FePt2 in P63/mmc / HSEsol / average DOS within approximately ±0.2 eV of the Fermi level 0.369 states/eV per atom / electron spin polarization in an energy window around EF -32.17 % / largest on-site spin moment 3.661 μ_B
As2Ba5 in C2/c, (001) surface plane, film thickness 8.6 Å / DFT-PBEsol / average DOS within approximately ±0.2 eV of the Fermi level 0.957 states/eV per atom
MnB in Cmcm / r2SCAN+rVV10 / average DOS within approximately ±0.2 eV of the Fermi level 0.311 states/eV per atom / average band velocity magnitude at EF 3.380 10⁵ m/s / electron spin polarization in an energy window around EF 9.87 % / largest on-site spin moment 2.214 μ_B
As2Mg2Pd3 in C2/m, (010) surface plane, film thickness 9.2 Å / DFT (r2SCAN) / average DOS within approximately ±0.2 eV of the Fermi level 0.426 states/eV per atom
Ga3RhSi2Y3 in P-62m, (10-10) surface plane, film thickness 5.9 Å / DFT-PBEsol / average DOS within approximately ±0.2 eV of the Fermi level 0.531 states/eV per atom
AuLa2Rh2 in P4/mbm, (100) surface plane, film thickness 3.7 Å / HSEsol+SOC / average DOS within approximately ±0.2 eV of the Fermi level 0.539 states/eV per atom
EuGa in C2/m, (001) surface plane, film thickness 15.7 Å / hybrid DFT (HSE06) / average DOS within approximately ±0.2 eV of the Fermi level 0.492 states/eV per atom / electron spin polarization in an energy window around EF 2.44 % / largest on-site spin moment 7.039 μ_B
Nb3WMo8 in Immm, (001) surface, 4.7 Å film / r2SCAN+SOC / average DOS within approximately ±0.2 eV of the Fermi level 1.534 states/eV per atom
V2W5, thin (001)-oriented layer, ≈14-Å-thick layer, film plane {310} in the underlying cubic frame / DFT (r2SCAN) / average DOS within approximately ±0.2 eV of the Fermi level 0.615 states/eV per atom
AuCuLa2 in Pmn21, (110) surface plane, film thickness 7.9 Å / HSE12 / average DOS within approximately ±0.2 eV of the Fermi level 0.689 states/eV per atom
AgPt2Zn2 in P4/mbm, (100) surface plane, film thickness 3.7 Å / r2SCAN+SOC / average DOS within approximately ±0.2 eV of the Fermi level 0.384 states/eV per atom
Hf2Ru in P4/mmm, (110) surface, 6.8 Å film / vdW-DF3-opt1 / average DOS within approximately ±0.2 eV of the Fermi level 0.865 states/eV per atom
GeNiTa in Pnma, (001) surface plane, film thickness 10.7 Å / DFT (r2SCAN) / average DOS within approximately ±0.2 eV of the Fermi level 0.677 states/eV per atom
Ru2CuAl3 in P4/mmm / DFT (r2SCAN) / average DOS within approximately ±0.2 eV of the Fermi level 0.315 states/eV per atom
CHf2Si in P63/mmc, (11-20) surface plane, film thickness 4.9 Å / DFT (r2SCAN) / average DOS within approximately ±0.2 eV of the Fermi level 0.694 states/eV per atom
RhTi2W in P4/mmm, (110) surface plane, film thickness 4.4 Å / r2SCAN+rVV10 / average DOS within approximately ±0.2 eV of the Fermi level 1.360 states/eV per atom
Al3MnNi2 in P4/mmm / DFT-PBEsol / average DOS within approximately ±0.2 eV of the Fermi level 0.448 states/eV per atom / electron spin polarization in an energy window around EF -17.35 % / polycrystalline shear modulus in the Voigt-Reuss-Hill approximation 82.72 GPa / aggregate Young's modulus Y (VRH) 212.1 GPa / stiffness matrix element C11 259.8 GPa / stiffness matrix element C12 100.0 GPa
CMo2 in Pnnm / DFT (LDA) / average DOS within approximately ±0.2 eV of the Fermi level 0.573 states/eV per atom
AlIn2Sc5 in I4/mmm, (100) surface plane, film thickness 8.9 Å / DFT-PBEsol / average DOS within approximately ±0.2 eV of the Fermi level 1.558 states/eV per atom
In4GeS3 in Pmmn, (100) surface, 8.3 Å film / r2SCAN+rVV10 / average DOS within approximately ±0.2 eV of the Fermi level 0.401 states/eV per atom
Au6SiSr in R-3m, (10-10) surface plane, film thickness 9.7 Å / r2SCAN+rVV10 (remark: doubtful) / average DOS within approximately ±0.2 eV of the Fermi level 0.328 states/eV per atom
CoNiSi4 in Pmmn, (100) surface plane, film thickness 3.8 Å / DFT-PBEsol / average DOS within approximately ±0.2 eV of the Fermi level 0.439 states/eV per atom
Ga3Y4Zn in Imm2, (100) surface plane, film thickness 9.9 Å / hybrid DFT (HSE06) / average DOS within approximately ±0.2 eV of the Fermi level 0.631 states/eV per atom
CaCu2Si in R-3m, (10-10) surface plane, film thickness 3.5 Å / hybrid DFT (HSE06) / average DOS within approximately ±0.2 eV of the Fermi level 0.137 states/eV per atom
Pt2SrZr in P4/mmm, (110) surface plane, film thickness 12.0 Å / optB86b-vdW / average DOS within approximately ±0.2 eV of the Fermi level 0.647 states/eV per atom
MnNi5Zn6 in Immm, (001) surface plane, film thickness 5.6 Å / HISS / average DOS within approximately ±0.2 eV of the Fermi level 0.266 states/eV per atom / electron spin polarization in an energy window around EF -16.50 % / largest on-site spin moment 4.192 μ_B
Mg8ScPt6 in R-3, (10-11) surface, 12.3 Å film / DFT-PBEsol / average DOS within approximately ±0.2 eV of the Fermi level 0.404 states/eV per atom
Cu2Ni7 in P-62m / DFT (r2SCAN) / average DOS within approximately ±0.2 eV of the Fermi level 0.988 states/eV per atom / electron spin polarization in an energy window around EF -68.10 % / polycrystalline shear modulus in the Voigt-Reuss-Hill approximation 67.01 GPa / aggregate Young's modulus Y (VRH) 180.4 GPa / stiffness matrix element C11 317.2 GPa / stiffness matrix element C12 158.3 GPa
CaCuGaPd in R3m / rMS-RPBEl / average DOS within approximately ±0.2 eV of the Fermi level 0.455 states/eV per atom / average band velocity magnitude at EF 7.355 10⁵ m/s
La4GeSb, (001) film, about 9 Å thick (on the ordered crystal's own axes), with As for the outermost Sb / hybrid DFT (HSE06) / average DOS within approximately ±0.2 eV of the Fermi level 1.207 states/eV per atom
Al2NiSr in R3m, (11-20) surface plane, film thickness 8.4 Å / DFT (r2SCAN) (remark: doubtful) / average DOS within approximately ±0.2 eV of the Fermi level 0.530 states/eV per atom
SSe5Sn2Ta in Cm, nanosheet, 1L / r2SCAN+D3(BJ) / average DOS within approximately ±0.2 eV of the Fermi level 0.175 states/eV per atom